First-principles data

compound  space group  theory  remark  result  lab value
CsSrCl3  Cmcm  r²SCAN+rVV10  -  volume 33 A^3/atom  -
Y2NbBe4S  R3m  r2SCAN meta-GGA  -  magnetic moment 0.0 μB per atom  -
FeZrCl6  P-31c, #163  r²SCAN+U+rVV10  the magnetic order is undecided  max. atomic moment 3.61 Bohr magnetons; net magnetization 0.00 T; FM stabilisation energy against the most favourable competing order 0.0 meV per magnetic atom  -
Ba2LuBiO6  C2/m, #12  r2SCAN meta-GGA  -  mass density 8.09 g/cm3; E_hull (compound itself excluded from the hull) -98 meV per atom; cohesive energy 5.45 eV per atom  -
NaAsTeO6  P312, #149  r2SCAN meta-GGA  -  formation enthalpy -1.4 eV per atom  -
La3Ta2P2N4  I4/mmm, #139  r2SCAN meta-GGA  -  mass density 7.80 g/cm3; E_hull (compound itself excluded from the hull) 50 meV per atom; cohesive energy 6.43 eV per atom; electronic density of states at the Fermi level N(EF) 0.15 per eV per atom  -
RbKMnCl5  P4/nmm, #129  r²SCAN+U  -  magnetic moment 0.0 μB per atom  -
InTaI6  P-31c, #163  r²SCAN+rVV10  -  mass density 5.59 g/cm3; E_hull (compound itself excluded from the hull) 93 meV per atom; cohesive energy 2.95 eV per atom; electronic density of states at the Fermi level N(EF) 0.11 per eV per atom  -
BeMnO2  Pna21, #33  r2SCAN meta-GGA  -  max. atomic moment 3.90 Bohr magnetons; net magnetization 0.00 T; FM stabilisation energy against the most favourable competing order -223 meV per magnetic atom  -
Ca2Y2Sn2O  I4/mmm, #139  r²SCAN+rVV10  -  calculated energy band gap 0.0 eV  -
CaYHfB6  P6mm  r2SCAN meta-GGA  -  formation enthalpy -0.6 eV per atom  -
K2HfS3  C2/c, #15  G0W0 with the Bethe-Salpeter equation (from r²SCAN)  -  lowest direct excitonic transition energy from G₀W₀ and the Bethe–Salpeter equation 3.67 eV; calculated exciton binding energy included in the optical gap 0.53 eV  -
beta-cristobalite SiO2  Fd-3m, #227  HSE06 hybrid DFT  -  formation enthalpy -2.9 eV per atom  formation enthalpy = -216.1 kcal/mol, or -3.124 eV/atom (β-cristobalite, 298 K)
CeNiF6  R-3, #148  r²SCAN+U  -  calculated minimum vertical gap between the valence and conduction bands 2.14 eV  -
CsC8P  C2/m, #12  r²SCAN+rVV10  -  modulus of rigidity (G) 22 GPa; Young's modulus of elasticity 54 GPa  -
BaMg2P2  Pnma, #62  r2SCAN meta-GGA  -  magnetic moment 0.0 μB per atom  -
TaO2F  P3121, #152  r2SCAN meta-GGA  -  volume 15 A^3/atom  -
MnGe2F6  P42/m, #84  r²SCAN+U  -  formation enthalpy -2.4 eV per atom  -
TiBe3  R-3m, #166  r2SCAN meta-GGA  -  max. atomic moment 0.76 Bohr magnetons; net magnetization 0.26 T; abs(P(EF)) 19 %; FM stabilisation energy against the most favourable competing order 33 meV per magnetic atom  -
K2Li2TiS4  I-42m, #121  r²SCAN+rVV10  -  mass density 1.74 g/cm3; E_hull (compound itself excluded from the hull) 50 meV per atom; cohesive energy 4.00 eV per atom  -
Sc3NiAl3Si2  P-62m  r2SCAN meta-GGA  -  mass density 3.71 g/cm3; E_hull (compound itself excluded from the hull) -43 meV per atom; cohesive energy 4.86 eV per atom; electronic density of states at the Fermi level N(EF) 0.40 per eV per atom  -
ordered Hg0.8Cd0.2O  C2, #5  Slack's formula on r²SCAN+rVV10's elastic constants  -  phonon thermal conductivity at room temperature (Slack model) 0.7 W m⁻¹ K⁻¹  -
ReIr4Be4Si  R3m  r2SCAN meta-GGA  -  volume 11 A^3/atom  -
CaMnS2  P4/nmm, #129  r2SCAN meta-GGA  -  mass density 2.89 g/cm3; E_hull (compound itself excluded from the hull) 130 meV per atom; cohesive energy 4.46 eV per atom  -
enargite-type Cu3PS4  -  r²SCAN+D3  -  mass density 4.32 g/cm3; E_hull (compound itself excluded from the hull) -86 meV per atom  -
MgCuBe  P4122, #91  r2SCAN meta-GGA  -  mass density 4.22 g/cm3; E_hull (compound itself excluded from the hull) 18 meV per atom; cohesive energy 3.24 eV per atom; electronic density of states at the Fermi level N(EF) 0.26 per eV per atom  -
LaThPSe3  P21/m, #11  r²SCAN+rVV10  -  formation enthalpy -1.9 eV per atom  -
CP2O3NF3  P1, #1  r²SCAN+D4  -  formation enthalpy -1.8 eV per atom  -
Ni3Pt5O12  Immm, #71  r²SCAN+U  -  formation enthalpy -0.9 eV per atom  -
MgCu4Sn-type YMgNi4  -  r2SCAN meta-GGA  -  mass density 6.91 g/cm3; E_hull (compound itself excluded from the hull) -46 meV per atom; cohesive energy 4.41 eV per atom; electronic density of states at the Fermi level N(EF) 0.60 per eV per atom  -
KLiMn2O4  C2/m, #12  r²SCAN+U+rVV10  -  formation enthalpy -2.0 eV per atom  -
YAgSe2  P212121, #19  r2SCAN meta-GGA  -  magnetic moment 0.0 μB per atom  -